First-principles data

When an In atom (neighbours O at 2.13, 2.13, 2.16, 2.20 and 2.31 Å; H at 2.02 Å; nearest metal Ga at 3.02 Å; 2.02 Å from the defect) at an O vacancy holding one H (charge -1; as H on metal; the missing O was bonded to 4 In; nearest metals In at 2.2 Å, In at 2.3 Å, In at 2.5 Å, In at 2.6 Å and Ga at 3.5 Å) in amorphous 3:1:1 indium-gallium-zinc oxide is calculated with r2SCAN ΔSCF (remark: not checked against measurements; a learned potential made the glass; it may ionize in a larger cell; metals trap two of the electrons, and in HSE06 such forms are almost never as stable as charge +1; without the cell's charged background, about 0.2 eV higher per unit of positive charge), the In 3d binding energy relative to the average for indium in the defect-free film is 0.30 eV.
We ran LAK ΔSCF on r2SCAN geometries on an In atom (with a share of the trapped electrons; neighbours O at 2.06, 2.14 and 2.16 Å; nearest metal Ga at 2.66 Å; 1.77 Å from the defect) at an O vacancy with one H 2.3 Å away (charge -1; as H on metal; the missing O was bonded to 1 In, 1 Ga and 1 Zn; the metals nearest to the vacant site are Ga at 1.6 Å, In at 1.8 Å, Zn at 2.6 Å, Zn at 2.9 Å and Ga at 3.4 Å) in amorphous 2:1:1 indium-gallium-zinc oxide (remark: not checked against measurements; a learned potential made the glass; metals trap two of the electrons, and in HSE06 such forms are almost never as stable as charge +1; without the cell's charged background, about 0.2 eV higher per unit of positive charge) and found that its In 3d binding energy relative to the average for indium in the defect-free film is -0.44 eV.
We ran HSE06 ΔSCF on r2SCAN geometries on an In atom (with a share of the trapped electrons; neighbours O at 2.11, 2.21, 2.23, 2.37 and 2.38 Å; nearest metal In at 2.80 Å; 4.42 Å from the defect) at an O vacancy holding one H (charge -1; as H on metal; the missing O was bonded to 3 In and 1 Ga; nearest metals Ga at 2.0 Å, In at 2.3 Å, In at 2.3 Å, In at 2.4 Å and Ga at 2.8 Å) in amorphous 2:3:1 indium-gallium-zinc oxide (remark: not checked against measurements; a learned potential made the glass; it may ionize in a larger cell; metals trap two of the electrons, and in HSE06 such forms are almost never as stable as charge +1; includes a lasting rearrangement of the glass; without the cell's charged background, about 0.2 eV higher per unit of positive charge) and found that its In 3d binding energy relative to the average for indium in the defect-free film is -0.78 eV.
We ran HSE06 ΔSCF on an In atom (bonded to 4 O at 2.11 to 2.19 Å and 1 S at 2.57 Å; bonded to the added S; 0.8 Å into the amorphous Al2O3 from the interface) at an O vacancy with added S (charge +2; 1.6 Å into the amorphous InGaZnO4 from the interface) in a stack of amorphous InGaZnO4 capped with amorphous Al2O3 (remark: atoms' shifts narrowly missed their lab check; one small model of the interface) and found that its In 3d core-level shift (CLS) referenced to the same atom in the defect-free cell is 0.58 eV.
We ran r2SCAN ΔSCF on an In atom (neighbours O at 2.06, 2.15, 2.18, 2.19, 2.20 and 2.29 Å; nearest metal Ga at 3.00 Å; 3.15 Å from the defect) at interstitial H (charge +1; as a hydroxyl; nearest metals Ga at 2.5 Å, Ga at 2.6 Å, Ga at 2.8 Å, Ga at 2.9 Å and In at 3.1 Å) in In-Ga-O in the amorphous phase (In:Ga at. ratio 1:2) (remark: not checked against measurements; a learned potential made the glass; includes a lasting rearrangement of the glass; without the cell's charged background, about 0.2 eV higher per unit of positive charge) and found that its In 3d binding energy relative to the average for indium in the defect-free film is -0.18 eV.
We ran HSE06 ΔSCF on r2SCAN geometries on Zr on In's site next to interstitial O in bixbyite In2O3 [Ia-3] (charge -1, on the In site with 6 O at 2.13 to 2.23 Å, atom: In with 7 O at 2.14 to 2.58 Å, 2.1 Å from the defect) (remark: such values missed their lab check, which had only other elements) and found that its In 3d core-level shift relative to the same site in the perfect crystal is -0.57 eV and its In 3d core-level binding energy shift relative to the average over In sites in the perfect crystal is -0.56 eV.
When an In atom (with a share of the trapped electrons; neighbours O at 2.20, 2.20, 2.26, 2.27 and 2.42 Å; nearest metal In at 2.84 Å; 3.72 Å from the defect) at interstitial H (charge -1; as a hydroxyl; nearest metals In at 2.5 Å, In at 2.6 Å, In at 2.7 Å, Ga at 2.8 Å and Ga at 3.1 Å) in amorphous In-Ga oxide (In:Ga = 2:1) is calculated with HSE06 ΔSCF on r2SCAN geometries (remark: not checked against measurements; a learned potential made the glass; metals trap two of the electrons, and in HSE06 such forms are almost never as stable as charge +1; includes a lasting rearrangement of the glass; without the cell's charged background, about 0.2 eV higher per unit of positive charge), the In 3d binding energy relative to the average for indium in the defect-free film is -0.22 eV.
We ran LAK ΔSCF on r2SCAN geometries on an In atom (neighbours O at 2.02, 2.08, 2.20, 2.24, 2.26 and 2.49 Å; nearest metal Zn at 2.85 Å; 2.74 Å from the defect) at interstitial H (charge +1; as a hydroxyl; nearest metals Zn at 2.4 Å, Zn at 2.4 Å, Zn at 2.6 Å, Zn at 2.6 Å and In at 2.7 Å) in In-Zn-O in the amorphous phase (In:Zn at. ratio 1:5) (remark: not checked against measurements; a learned potential made the glass; without the cell's charged background, about 0.2 eV higher per unit of positive charge) and found that its In 3d binding energy relative to the average for indium in the defect-free film is -0.16 eV.
We ran HSE06 ΔSCF on an In atom (bonded to 5 O at 2.04 to 2.44 Å and 1 F at 2.30 Å; bonded to the added F; 1.3 Å into the amorphous InGaZnO4 from the interface) at an O vacancy with added F (charge +1; 0.5 Å into the amorphous SiO2 from the interface) in a stack of a-SiO2/a-InGaZnO4 stack (model 2) (remark: atoms' shifts narrowly missed their lab check; one small model of the interface; includes a wider rearrangement of the stack) and found that its In 3d core-level shift (CLS) referenced to the same atom in the defect-free cell is 0.77 eV.
When an In atom (bonded to 6 O at 2.09 to 2.21 Å; 3.2 Å from the defect's centre; 2.2 Å into the amorphous In2O3 from the interface) at an In vacancy with added 3 H (charge +2; 3.5 Å into the amorphous In2O3 from the interface) in a stack of amorphous In2O3 capped with amorphous HfO2 is calculated with PBEsol ΔSCF on HSE06 geometries (remark: atoms' shifts narrowly missed their lab check; one small model of the interface; includes a wider rearrangement of the stack), the In 3d core-level shift (CLS) referenced to the same atom in the defect-free cell is 0.35 eV, the ΔEB^initial(In 3d) vs. the same atom without the defect is 0.27 eV and the contribution of final-state screening to the indium 3d XPS shift compared with the same atom without the defect is 0.08 eV.
We ran LAK ΔSCF on r2SCAN geometries on an In atom (neighbours O at 2.12, 2.16, 2.16 and 2.20 Å; H at 1.82 Å; nearest metal In at 3.24 Å; 1.82 Å from the defect) at an O vacancy holding two H (charge 0; as two H on metals; the missing O was bonded to 4 In; nearest metals In at 1.7 Å, In at 2.4 Å, In at 2.4 Å, In at 2.8 Å and Zn at 3.7 Å) in In-Zn-O in the amorphous phase (In:Zn at. ratio 2:1) (remark: not checked against measurements; a learned potential made the glass; includes a lasting rearrangement of the glass) and found that its In 3d binding energy relative to the average for indium in the defect-free film is 0.09 eV.
We ran r2SCAN ΔSCF on an In atom (with a share of the trapped electrons; neighbours O at 2.19, 2.22, 2.32 and 2.33 Å; nearest metal Ga at 2.78 Å; 2.63 Å from the defect) at interstitial H (charge -1; as a hydroxyl; nearest metals Ga at 2.4 Å, In at 2.6 Å, Ga at 2.7 Å, Ga at 2.9 Å and Ga at 2.9 Å) in In-Ga-O in the amorphous phase (In:Ga at. ratio 1:5) (remark: not checked against measurements; a learned potential made the glass; metals trap two of the electrons, and in HSE06 such forms are almost never as stable as charge +1; without the cell's charged background, about 0.2 eV higher per unit of positive charge) and found that its In 3d binding energy relative to the average for indium in the defect-free film is -0.54 eV.
When an In atom (neighbours O at 2.05, 2.07 and 2.18 Å; H at 1.86 and 1.88 Å; nearest metal In at 3.27 Å; 1.78 Å from the defect) at an O vacancy holding two H (charge 0; as two H on metals; the missing O was bonded to 3 In; nearest metals In at 1.8 Å, In at 2.2 Å, In at 2.3 Å, In at 3.1 Å and In at 3.3 Å) in In-Zn-O in the amorphous phase (In:Zn at. ratio 5:1) is calculated with HSE06 ΔSCF on r2SCAN geometries (remark: not checked against measurements; a learned potential made the glass; includes a lasting rearrangement of the glass), the In 3d binding energy relative to the average for indium in the defect-free film is -0.03 eV.
We ran r2SCAN ΔSCF on an In atom (neighbours O at 2.13, 2.15, 2.16 and 2.32 Å; H at 1.75 Å; nearest metal Ga at 3.00 Å; 1.75 Å from the defect) at an O vacancy holding one H (charge -1; as H on metal; the missing O was bonded to 1 In, 1 Ga and 1 Zn; nearest metals Ga at 1.5 Å, Zn at 1.7 Å, In at 2.3 Å, Zn at 3.0 Å and Zn at 3.3 Å) in reduced-density amorphous InGaZnO4 (ρ = 5.24 g cm⁻³) (remark: not checked against measurements; a learned potential made the glass; it may ionize in a larger cell; metals trap two of the electrons, and in HSE06 such forms are almost never as stable as charge +1; without the cell's charged background, about 0.2 eV higher per unit of positive charge) and found that its In 3d binding energy relative to the average for indium in the defect-free film is -0.48 eV.
When an In atom (with a share of the trapped electrons; neighbours O at 2.17, 2.20, 2.34, 2.41 and 2.56 Å; nearest metal In at 3.03 Å; 1.94 Å from the defect) at an O vacancy (charge 0; the missing O was bonded to 2 In, 1 Ga and 1 Zn; nearest metals In at 1.7 Å, In at 1.9 Å, Zn at 2.6 Å, Ga at 3.2 Å and Ga at 3.3 Å) in amorphous 5:1:3 indium-gallium-zinc oxide is calculated with HSE06 ΔSCF on r2SCAN geometries (remark: not checked against measurements; a learned potential made the glass), the In 3d binding energy relative to the average for indium in the defect-free film is -0.09 eV.
When an In atom (neighbours O at 2.02, 2.06, 2.11, 2.25 and 2.27 Å; nearest metal Zn at 3.14 Å; 2.31 Å from the defect) at an O vacancy (charge +2; the missing O was bonded to 2 In and 2 Zn; nearest metals Zn at 1.7 Å, In at 2.2 Å, In at 2.3 Å, Zn at 2.9 Å and Zn at 3.2 Å) in amorphous In-Zn oxide (In:Zn = 1:2) is calculated with LAK ΔSCF on r2SCAN geometries (remark: not checked against measurements; a learned potential made the glass; without the cell's charged background, about 0.2 eV higher per unit of positive charge), the In 3d binding energy relative to the average for indium in the defect-free film is -0.07 eV.